First-principles data

## the reaction Ni(CH3CH(CH3)NCHCHNC(CH3)CH3)(iPr-dad)* → Ni(iPr-dad)* + CH3CH(CH3)NCHCHNC(CH3)CH3* on Ni(111), iPr-dad: 1,4-diisopropyl-1,4-diazabutadiene
rev-vdW-DF2 results
remark: the saddle has no imaginary mode on a rigid slab; close to its periodic image, so may depend on the cell's size
dTS(Ni-N), breaking bond: 2.72 Å
q_ads(TS), net Bader charge: -0.86 e
ZPE difference between transition state and initial state: -0.01 eV